First-principles data

* a Si vacancy near the interface of SiO2 on the polar faces of 4H-SiC, 3.2 Å into the 4H-SiC from interface 1, the Si face, (0001), of 4H-SiC against SiO2, at a site bonded to 4 C: HSE06 (remark: one site in one model; a metastable level; the defect moves or rebonds away from this site; this method missed its lab check; includes rebonding) fixed-geometry +1 → 0 level above the valence-band edge of 4H-SiC 2.66 eV, lattice relaxation energy following the vertical +1 → 0 transition 0.36 eV, fixed-geometry 0 → +1 level above the valence-band edge of 4H-SiC 1.22 eV, lattice relaxation energy following the vertical 0 → +1 transition 1.08 eV, mass-weighted atomic displacement on charge capture or emission, ΔQ (+1/0) 11.6 amu^½ Å